Calculations on PNO (Cc) with hybrid DFT (HSE06) (remark: without LO-TO splitting) yield a top zone-centre optical mode of 1339 cm⁻¹.

Calculations on Zn$_3$Fe$_2$ (P-3m1) with DFT (r2SCAN) (remark: without LO-TO splitting) yield a top zone-centre optical mode of 279 cm⁻¹.

With DFT (PBEsol), we obtain for Heusler VGaFe$_2$ ((001) biaxial strain, ε$_∥$ = -2.25%, ε$_⊥$ = 0) (remark: without LO-TO splitting) a top zone-centre optical mode of 335 cm⁻¹.

Calculations on FeMnNb$_4$Ta$_4$ (Cmmm) with DFT (r2SCAN) (remark: without LO-TO splitting) yield a top zone-centre optical mode of 263 cm⁻¹.

Calculations on SrAsH (P21/m) with DFT (r2SCAN) (remark: without LO-TO splitting) yield a top zone-centre optical mode of 1997 cm⁻¹.

Calculations on SnV$_2$ (I4/mmm) (under an applied pressure of 6 GPa) with MACE-MPA-0 (machine-learned potential) (remark: without LO-TO splitting) yield a top zone-centre optical mode of 258 cm⁻¹.

With PET-OMAD-S+D3(BJ) (machine-learned potential), we obtain for ordered Mg$_{0.2}$Zn$_{0.8}$Se (R3m) (remark: without LO-TO splitting) a top zone-centre optical mode of 337 cm⁻¹.

Calculations on Mo2TiSi3 (Amm2) (+1.5% uniaxial strain along [010], other dimensions held) with MACE-MPA-0 (machine-learned potential) (remark: without LO-TO splitting) yield a top zone-centre optical mode of 350 cm⁻¹.